compound & case & method & remark & result \\
\hline
α-Al$_2$O$_3$ (surface orientation (0001), no adsorbates) & ordered monolayer of the alcohol C10H5F17O (R-OH → RO* + H*, R = 1H,1H,2H,2H-perfluorodecyl, H* on a surface anion), 2.56 molecules per nm², 1 per cell & r²SCAN+rVV10 on rev-vdW-DF2 geometries & this kind of calculation missed its lab check; such changes were mostly too negative & work function change upon coating (vacuum level shift, no band bending) -0.18 eV \\
bare Mo(110) & ordered monolayer of the alcohol C18H38O (R-OH → RO* + ½ H2, R = octadecyl), 3.58 molecules per nm², 1 per cell & optB88-vdW on rev-vdW-DF2 geometries & this kind of calculation missed its lab check; such changes were mostly too negative; noisy by about 0.05 eV & ΔWF upon coating -1.78 eV \\
clean copper (100) surface & ordered monolayer of the phosphonic acid C18H39O3P (R-PO(OH)2 → RPO3* + H2, R = octadecyl), 4.51 molecules per nm², 2 per cell & optB88-vdW on rev-vdW-DF2 geometries & this kind of calculation missed its lab check; such changes were mostly too negative; noisy by about 0.05 eV & ΔWF upon coating 0.02 eV \\
(0001) surface of β-Si$_3$N$_4$ with OH and NH coverages of 6.0 and 6.0 nm⁻² & ordered monolayer of the aminosilane C12H29NSi (O-H* + R-SiMe2(NMe2) → O-SiMe2R* + HNMe2, R = octyl), 2 molecules per nm², 1 per cell & BEEF-vdW on rev-vdW-DF2 geometries & this kind of calculation missed its lab check; such changes were mostly too negative & work function change upon coating (vacuum level shift, no band bending) -1.08 eV \\
bare monoclinic HfO2(001) & ordered monolayer of the alcohol C8H18O (R-OH → RO* + H*, R = octyl, H* on a surface anion), 3.79 molecules per nm², 1 per cell & optB88-vdW on rev-vdW-DF2 geometries & this kind of calculation missed its lab check; such changes were mostly too negative & work function change upon coating (vacuum level shift, no band bending) -1.42 eV \\
clean silver (111) surface & ordered monolayer of the thiol C8H18S (R-SH → RS* + ½ H2, R = octyl), 5.56 molecules per nm², 2 per cell & optB88-vdW on rev-vdW-DF2 geometries & this kind of calculation missed its lab check; without the metal adatoms that real thiolates bind; such changes were mostly too negative; noisy by about 0.05 eV & ΔWF upon coating -0.90 eV \\
clean tungsten (110) surface & ordered monolayer of the carboxylic acid C12H24O2 (R-COOH → RCOO* + ½ H2, R = undecyl), 4.04 molecules per nm², 2 per cell & optB88-vdW on rev-vdW-DF2 geometries & this kind of calculation missed its lab check; such changes were mostly too negative; noisy by about 0.05 eV & ΔWF upon coating -1.90 eV \\
clean gold (111) surface & ordered monolayer of the carboxylic acid C9H18O2 (R-COOH → RCOO* + ½ H2, R = octyl), 3.92 molecules per nm², 2 per cell & r²SCAN+rVV10 on rev-vdW-DF2 geometries & this kind of calculation missed its lab check; such changes were mostly too negative; without the herringbone reconstruction & ΔWF upon coating -0.75 eV \\
bare (001)-oriented monoclinic WO$_3$ surface & ordered monolayer of the phosphonic acid C10H6F17O3P (R-PO(OH)2 → RPO3H* + H*, R = 1H,1H,2H,2H-perfluorodecyl, H* on a surface anion), 1.84 molecules per nm², 1 per cell & optB88-vdW on rev-vdW-DF2 geometries & this kind of calculation missed its lab check; such changes were mostly too negative; protons moved, so the layer isn't quite the equation's product & work function change upon coating (vacuum level shift, no band bending) -0.63 eV \\
hydrogen-terminated silicon (111) surface with a single hydrogen atom on every outermost silicon atom & ordered monolayer of the alkene C8H8 (Si-H* + R-CH=CH2 → Si-CH2CH2R*, R = phenyl), 3.13 molecules per nm², 2 per cell & rev-vdW-DF2 & this kind of calculation missed its lab check; such changes were mostly too negative & work function change upon coating (vacuum level shift, no band bending) -0.42 eV \\
pristine (100) face of TiN & ordered monolayer of the thiol C4H10S (R-SH → RS* + ½ H2, R = butyl), 3.74 molecules per nm², 1 per cell & rev-vdW-DF2 & this kind of calculation missed its lab check; such changes were mostly too negative & ΔWF upon coating 0.86 eV \\
bare Cu2O(111) & ordered monolayer of C6H6O (R-OH → RO* + H*, R = phenyl, H* on a surface anion), 4.84 molecules per nm², 3 per cell & BEEF-vdW on rev-vdW-DF2 geometries & this kind of calculation missed its lab check; such changes were mostly too negative; a non-stoichiometric surface may be more stable; not every molecule is bonded to the surface; protons moved, so the layer isn't quite the equation's product; includes a rearrangement of the surface & work function change upon coating (vacuum level shift, no band bending) -0.23 eV \\